Simulation summary

crystal & space group & theory & remark & result \\
\hline
δ-zinc dicyanoaurate(I) & - & r2SCAN meta-GGA & - & calculated band gap 3.07 eV \\
SrPbTe2 & P4/mmm & r2SCAN+rVV10 & - & K$_0$ 41 GPa \\
Sr$_2$MgPd$_3$Sb$_4$ & P-4m2 & r2SCAN meta-GGA & - & ε″ (interband, 3 eV) 9.7; ε″ (interband, 5 eV) 7.7 \\
barium gadolinium tantalum oxide & C2/m & r2SCAN meta-GGA & - & average net Bader charge per Ba atom 1.58 e; average net Bader charge per Gd atom 2.12 e; average net Bader charge per Ta atom 3.00 e; average net Bader charge per O atom -1.38 e \\
Sr$_3$CaPd & C2/m & r2SCAN meta-GGA & - & elastic stiffness constant C$_{11}$ 32.7 GPa; elastic stiffness constant C$_{12}$ 11.5 GPa; elastic stiffness constant C$_{13}$ 10.4 GPa; elastic stiffness constant C$_{22}$ 32.3 GPa; elastic stiffness constant C$_{23}$ 10.7 GPa; elastic stiffness constant C$_{33}$ 33.7 GPa \\
K$_2$CuBr$_3$ & Pnma & r2SCAN+rVV10 shifted to the HSE06 gap & - & n (E ∥ a, λ = 589 nm) 1.78; RI at 589 nm (along b) 1.81; c-axis refractive index at 589 nm 1.77 \\
YScMgCo & P4mm & r2SCAN meta-GGA & - & average Bader volume per Y atom 19.2 Å3; average Bader volume per Sc atom 14.0 Å3; average Bader volume per Mg atom 24.9 Å3; average Bader volume per Co atom 29.0 Å3 \\
ordered Hf$_{0.5}$Zr$_{0.5}$Sn$_2$ & Amm2 & r2SCAN meta-GGA & metallic, and in good metals electrons carry most of the heat & K/μ 1.85; speed of sound (longitudinal) 4.17 km/s; shear sound velocity 2.34 km/s; average sound velocity 2.60 km/s; θ$_{Debye}$ 273 K; κ$_L$,min 0.61 W/m·K \\
RbBeScSe3 & P21/m & r2SCAN+rVV10 & - & formation enthalpy -1.55 eV atom⁻¹ \\
Mg2Pd5Al & Pbam & r2SCAN meta-GGA & - & formation enthalpy -0.76 eV atom⁻¹ \\
Y$_4$GaN$_3$ & P6$_3$/mmc & r2SCAN meta-GGA & - & d$_{NN}$(Y–N) 2.38 Å; d$_{NN}$(Y–Ga) 3.13 Å \\
MnFeCo2Ir2Ga2 & P-4m2 & r2SCAN meta-GGA & - & d$_{NN}$(Co–Ga) 2.54 Å; d$_{NN}$(Fe–Co) 2.54 Å; d$_{NN}$(Fe–Ir) 2.55 Å; d$_{NN}$(Ir–Ga) 2.55 Å; d$_{NN}$(Mn–Ir) 2.56 Å \\
TaMnIrPt & Pmmm & r2SCAN meta-GGA & - & ε″ (interband, 3 eV) 25; ε″ (interband, 5 eV) 11 \\
GdAuSe$_2$ & P-42$_1$m & r2SCAN meta-GGA & - & m$_h$* (ab plane) 0.73 mₑ; hole mass parallel to the c-axis 0.58 mₑ \\
Zr2Fe3Sn & P63/mmc & r2SCAN meta-GGA & - & ε″ (interband, 3 eV) 14; ε″ (interband, 5 eV) 9.2 \\
Ca$_5$Cr$_3$O$_{13}$ & P1 & r2SCAN+U shifted to the HSE06 gap & - & calculated absorption threshold measured from the band-gap energy 0.00 eV; direct-transition absorption onset at α = 10 × 10⁴ cm⁻¹ 1.37 eV; α at 589 nm (direct transitions only) 1.1 per μm; theoretical maximum power conversion efficiency of a 0.5 μm thick solar cell from direct absorption 30.4 % \\
RbLiCdS$_2$ & C2/m & r2SCAN+rVV10 shifted to the HSE06 gap & - & static refractive index n(0) 2.02; ε$_∞$ 4.07; refractive index n (λ = 589 nm) 2.11; Δn (long-wavelength limit) 0.075; Δn(589 nm) 0.102; Abbe number V$_d$ 14 \\
cementite (Fe3C) & Pnma & r2SCAN meta-GGA & - & ε″ (interband, 0.5 eV) 70; ε″ (interband, 0.75 eV) 61; ε″ (interband, 1 eV) 45; ε″ (interband, 1.25 eV) 39; ε″ (interband, 1.5 eV) 32; ε″ (interband, 2 eV) 24 \\
Sc$_2$ZrAs$_2$ & P4/mbm & r2SCAN meta-GGA & - & average interband ε₂ between 800 and 2500 nm 23 \\
Ac$_3$Ni$_2$GaO$_9$ & P-3m1 & HSE06 hybrid DFT & - & calculated energy gap for one spin direction 3.73 eV \\
AgScSe2 & P-3m1 & r2SCAN meta-GGA & - & d$_{NN}$(Sc–Se) 2.72 Å; d$_{NN}$(Ag–Se) 2.87 Å \\
BaRuZn$_2$Ge & P4/mmm & r2SCAN meta-GGA & - & number of 5p electrons per barium atom in filled states 6.0; mean energy of the filled barium 5p states measured from the Fermi level -14.15 eV; number of 4d electrons per ruthenium atom in filled states 7.9; mean energy of the filled ruthenium 4d states measured from the Fermi level -2.57 eV; number of 3d electrons per zinc atom in filled states 10; mean energy of the filled zinc 3d states measured from the Fermi level -7.25 eV \\
Hf6Si2B & P-62m & r2SCAN meta-GGA & - & average volume per atom 17.8 Å³ per atom \\
hexagonal Laves phase LuRe$_2$ & - & r2SCAN meta-GGA & - & number of 5d electrons per lutetium atom in filled states 2.3; mean energy of the filled lutetium 5d states measured from the Fermi level -2.48 eV; number of 4f electrons per lutetium atom in filled states 14; mean energy of the filled lutetium 4f states measured from the Fermi level -4.14 eV; number of 5d electrons per rhenium atom in filled states 5.9; mean energy of the filled rhenium 5d states measured from the Fermi level -2.92 eV \\